DFT results

Rh2Th (P63/mmc), at 4.5 GPa; r²SCAN+SOC; calculated Eg: 0.00 eV
GaMgN4SnY (Pm), on the lattice of MgInGaSnN4; PBE0; calculated Eg: 2.98 eV
Si3GeSn2 (Imm2); PBEsol; calculated Eg: 0.00 eV
AlCNbTi (P-3m1), -4.5% uniaxial strain along [0001]; r2SCAN; calculated Eg: 0.00 eV